Simulation summary

Bi1 Ga1 Se3 (space group P-1), neutral Ga vacancy defect (Vac_Ga), 30-atom cell, from the pure elements; r2SCAN (remark: doubtful: it includes the strain energy of another functional's geometry); formation energy 3.1 eV
Au1 Cu1 Pd4 (space group P4/mmm), (101) face, 10.7 Å film; HSE06; electron work function 4.9 eV
Au4InSn2 (space group Pbam), Hg substituting for In, 1 in 4; PBEsol (remark: doubtful); density of states N(E) averaged over approximately EF ± 0.4 eV 0.311 states/eV per atom
avogadrite (potassium fluoroborate) (space group Pnma), (100) face, 13.0 Å film; HSE06; computed minimum vertical band gap 9.161 eV